[r2SCAN+rVV10//rev-vdW-DF2] splitting of surface-bound Si₂H₆ into surface-bound SiH₃SiH₂ and H on the Co/Si-terminated (100) face of CoSi already carrying 3.4 CO adsorbates per square nanometer, in-plane cell area 1.17 nm² (remark: not checked against measurements; it may split as it lands; the slab's lower magnetic state isn't used): ΔE_r (each adsorbed species calculated separately) = -0.68 eV
[RPBE//r2SCAN+rVV10] amorphous InGaZnO4 with 6.9 OH per nm², reaction O-H* + Ta(NMe2)5 → O-Ta(NMe2)4* + HNMe2 (first ligand exchange), 1.16 nm² cell (remark: not checked against measurements; one patch of a glass that a learned potential made; other bonds change too): ΔE_rxn from the separated reactants to the separated products = -0.77 eV, reaction energy to the adsorbed product state, referenced to the separated reactants, before desorption = -0.38 eV, desorption energy of the gaseous product = -0.39 eV
[HSE06-D3(BJ)//r2SCAN+rVV10] β-Si₃N₄(0001) with a mixed termination of 6.0 NH and 6.0 Cl per nm², etch step (*N)2(*NH)SiCl + H2O(g) → (*N)2SiCl(OH)···*NH2 (H2O adding across the Si-N back bond (to *NH)), simulation cell of 1.50 nm² (remark: not checked against measurements; other bonds change too; the product isn't quite the equation's): E(product) − E(separated reactants) = 0.08 eV
[optB88-vdW//rev-vdW-DF2] H₂O* → OH* + H* on Al/Cu-terminated θ-CuAl₂(101) (remark: not checked against measurements): ΔE_r (each adsorbed species calculated separately) = -0.96 eV
[r2SCAN+rVV10//rev-vdW-DF2] reaction Al(N(CH3)2)2(Me-amd)* → Al(N(CH3)2)(Me-amd)* + N(CH3)2* on Al-terminated Ni2Al3(10-11), Me-amd: N,N'-dimethylacetamidinate (remark: this method puts whole depositions too far uphill): ΔE_r (each adsorbed species calculated separately) = -0.30 eV
[PBE0-D3(BJ) on r2SCAN+rVV10 geometries] amorphous SiOCN (hydrogen content 11 at.%, cell composition Si₄₀O₄₀N₁₈C₁₀H₁₄), reaction Si-O + HCl → Si-Cl + H-O of one molecule with one Si-O bond, attack at Si 4-fold coordinated by O, leaving O 2-fold coordinated by Si with a 144° bond angle, one 1.63 Å bond chosen for low TS and product energies (remark: the same calculation in r2SCAN+rVV10 missed its lab check on reaction energies; the glass is a bond-switching model): ΔE_r with respect to the isolated gas molecule and the empty glass host (exothermic if < 0) = -0.35 eV
[optB88-vdW//rev-vdW-DF2] cyclo[C(CH₃)N(CH₃)SiH₂N(CH₃)]* + * → cyclo[C(CH₃)N(CH₃)SiHN(CH₃)]* + H* on Ni/Si-terminated NiSi(010), Miller indices referred to axes with b < a < c (remark: not checked against measurements): ΔE_r (each adsorbed species calculated separately) = -0.29 eV
[RPBE//r2SCAN+rVV10] bare Co(0001), reaction SiH3* → SiH2* + H* (further dissociation; following SiH4 → SiH3* + H*; the grafted Si is bonded to three Co of the surface), 0.84 nm² cell (remark: not checked against measurements): E_rxn = -0.09 eV, reaction energy for forming the product at the most favourable site found = -0.14 eV
[optB88-vdW//rev-vdW-DF2] CHOH* fragmentation step giving CH* + OH* on a RuAl(110) slab with an Al/Ru mixed termination (remark: not checked against measurements): ΔE_r (each adsorbed species calculated separately) = -1.16 eV
[r2SCAN+rVV10//rev-vdW-DF2] step in which adsorbed CH₃N(C)CH₂C(CH₃)O and adsorbed O react to give adsorbed CH₃N(C)CH₂C(CH₂)O and adsorbed OH on Ni(111) (remark: not checked against measurements): ΔE_r (each adsorbed species calculated separately) = -0.44 eV
[r2SCAN+rVV10] As₂Se₃ (amorphous), reaction Se-Se + HF → Se-F + H-Se of one molecule with one Se-Se bond, reacting bond 2.35 Å long, chosen for a low transition-state energy, attacked atom Se bonded to 1 Se and 1 As, leaving atom Se bonded to 1 Se and 1 As, angle 92° to the bond (remark: this method missed its lab check on reaction energies; a learned potential made the glass; the attacked bond doesn't fully break): ΔE_r with respect to the isolated gas molecule and the empty glass host (exothermic if < 0) = 1.08 eV
[RPBE//rev-vdW-DF2] reaction Sc(MeCp)* + H* → Sc* + MeCpH* on Sc/Si-terminated ScSi(010) (axes c < a < b), MeCpH: 1-methylcyclopentadiene (remark: this method puts whole depositions too far uphill): ΔE_r (each adsorbed species calculated separately) = 2.02 eV
[r2SCAN+rVV10] hydrogenated amorphous silicon carbide (SiC:H) with 42% H (modelled as Si40C44H60), reaction Si-C + H2S → Si-SH + H-C of one molecule with one Si-C bond, at one 1.88 Å bond picked as typical, with the attacked Si bonded to 4 C, and the leaving C to 2 H and 2 Si at angles of 107°, 108° and 111° to the bond (remark: this method missed its lab check on reaction energies; the glass is a bond-switching model): ΔE_r with respect to the isolated gas molecule and the empty glass host (exothermic if < 0) = 1.65 eV
[RPBE//rev-vdW-DF2] step AlH(CH₃)₂Cl* + Cu* -> AlH(CH₃)Cl* + Cu(CH₃)* over Al/Cu-terminated η2-CuAl(001), axes b < c < a (remark: this method puts whole depositions too far uphill): ΔE_r (each adsorbed species calculated separately) = -0.32 eV
[optB88-vdW//rev-vdW-DF2] Si₃H₈* ⟶ SiH₃SiH₂SiH₂* + H* on a 7.6 nm⁻² Si-precovered, Si-terminated IrSi(011) surface (b < a < c), in-plane cell area 1.57 nm² (remark: not checked against measurements): ΔE_r (each adsorbed species calculated separately) = -1.02 eV
[RPBE//rev-vdW-DF2] reaction Hf(N(CH3)2)4(NH)* → Hf(N(CH3)2)3(NH)* + N(CH3)2* on Hf/N-terminated HfN(100) (remark: this method puts whole depositions too far uphill): ΔE_r (each adsorbed species calculated separately) = -0.87 eV